Simulation summary

1. α-krypton(II) fluoride, (110) facet: r2SCAN+rVV10 ionization energy 8.51 eV
2. Al2BiSb (R3m), temperature: 300: r2SCAN+rVV10 lattice thermal conductivity κ$_{L}$ in the c direction at 300 K from the phonon BTE with the r2SCAN functional 18.39 W/(m K)
3. Ac$_{8}$Sn$_{4}$O$_{3}$ (Pmm2): r2SCAN+rVV10 net magnetization 0.00 μ_B/atom
4. NaSiB$_{6}$ (Cmce): r2SCAN density 2.58 g/cm^3, cohesive energy per atom 5.46 eV atom⁻¹
5. Ba2HfNbO6 (Fm-3m), start: r²SCAN: G0W0@r2SCAN G0W0 quasiparticle weight at the Fermi level (r2SCAN starting point) 0.58, quasiparticle band narrowing at the Fermi energy (G₀W₀ on top of r²SCAN) 9 %, occupied bandwidth from G₀W₀ on top of r²SCAN 0.55 eV
6. Cu2NiV2O8 (P21/c): r2SCAN maximum magnetic moment on an individual atom 1.61 Bohr magnetons, magnetization 0.00 T, magnetic energy difference ΔE = E$_{other}$ − E$_{FM}$ (lowest-energy other order) -7 meV per magnetic atom
7. Hg$_{3}$Ga$_{2}$S$_{2}$Cl$_{4}$ (C2/m): HSEsol static ε$_{r}$ 9.2
8. Ti2SnO6 (C2/m): B3LYP, of the electrons alone, at long wavelengths birefringence 0.393, optical refractive index 2.163
9. RbPbAu$_{3}$Si$_{2}$Te$_{6}$ (P312): r2SCAN+rVV10 E$_{f}$ -0.28 eV atom⁻¹
10. LiTaN$_{2}$ (R$\bar{3}$m): r2SCAN+rVV10 volume 10.3 Å3/atom
11. Mg$_{2}$NiAl$_{3}$ (P6$_{3}$/mmc): isotropic Eliashberg theory in r2SCAN T$_{c}$ (iso. Eliashberg, r2SCAN) 0.0 K
12. α-strontium dibromide: r2SCAN, averaged at 300 K, over all directions average hole effective mass 3.73 m0
13. Pr2O2S (I4/mmm): HSE06 (remark: 4f levels left out) calculated band gap E$_{g}$ 3.68 eV
14. P$_{2}$O (Cmce): rev-vdW-DF2 volume 17.6 Å3/atom
15. C14 Laves phase ScTc$_{2}$: r2SCAN density 7.95 g/cm^3, decomposition energy ΔE$_{d}$ (compound minus competing phases) -109 meV atom⁻¹, cohesive energy per atom 5.84 eV atom⁻¹, total density of states (TDOS) at E$_{F}$ 1.04 per eV per atom
16. barium zinc fluoride (P2$_{1}$/c), (101) facet: r2SCAN surface formation energy 0.49 J/m²
17. AgGaTeS (Pna2$_{1}$): r2SCAN density 5.40 g/cm^3, decomposition energy ΔE$_{d}$ (compound minus competing phases) 21 meV atom⁻¹, cohesive energy per atom 3.20 eV atom⁻¹
18. Sr$_{3}$MnV$_{2}$O$_{8}$ (Pmc2$_{1}$): r2SCAN (remark: the magnetic order is undecided) maximum magnetic moment on an individual atom 3.44 Bohr magnetons, magnetization 0.30 T, abs(P(E$_{F}$)) 63 %, magnetic energy difference ΔE = E$_{other}$ − E$_{FM}$ (lowest-energy other order) -29 meV per magnetic atom
19. Th$_{2}$Te$_{5}$ (C2/m), (100) facet: r2SCAN+D4 WF 5.41 eV
20. ordered Cs$_{2}$Te$_{1.5}$Se$_{0.5}$S (P1): a fit to the RPA's screening (on r2SCAN's bands) inverse range of the dielectric screening 1.13 Å⁻¹
21. O1-nickel(IV) oxide (P$\bar{3}$m1): r2SCAN+U G-modulus 43 GPa, elastic modulus 106 GPa
22. rhombohedral potassium niobium oxide: r2SCAN density 4.60 g/cm^3, decomposition energy ΔE$_{d}$ (compound minus competing phases) -65 meV atom⁻¹, cohesive energy per atom 5.92 eV atom⁻¹; vs experimental value: KNbO3 (orthorhombic, Amm2): density 4.617 g/cm³
23. YZr$_{2}$Pt$_{2}$CuSb$_{4}$ (Cc): r2SCAN volume 21.3 Å3/atom
24. Mo$_{6}$IrSi (Pm$\bar{3}$), (110) facet: PBEsol WF 4.32 eV